Formula  Space group  Functional  Atomic volume [Å3/atom]
rhombohedral Sc2NiO4  R-3m  r2SCAN+U  11